Within PBEsol on HSE06 geometries, N on O's site in HfZrO4 [Pc] (polar orthorhombic phase, Hf and Zr in alternate (001) planes, charge +2, spin 1/2, on the O site with 2 Hf and 1 Zr at a mean 2.11 Å, about C1 symmetry, nucleus: Zr with 6 O at 2.05 to 2.23 Å and 1 N at 2.22 Å, 2.22 Å from the atom with the most spin) (remark: the isotropic part lacks core polarization) is found to have an axial ⁹¹Zr hyperfine coupling b (A∥ = a + 2b) of -0.29 MHz. Interstitial carbon in monoclinic ZrO2 [P21/c] (charge +3, spin 1/2, about C1 symmetry, nucleus: Zr with 7 O at 2.03 to 2.25 Å and 1 C at 2.65 Å, 2.65 Å from the atom with the most spin) was studied in PBEsol on HSE06 geometries (remark: this charge is never the stable one; the isotropic part lacks core polarization), where its axial ⁹¹Zr hyperfine coupling b (A∥ = a + 2b) equals 0.74 MHz.